compound  space group  system  theory  remark  result
As2Ga2S3Te3  R3m, No. 160  -0.5% biaxial strain in the (0001) plane  r2SCAN+rVV10  -  (0001) out-of-plane strain 0.577 %
PtIrGe2Si2  R-3m, No. 166  -  r2SCAN-L  doubtful: it includes the strain energy of another functional's geometry  formation energy -0.24 eV per atom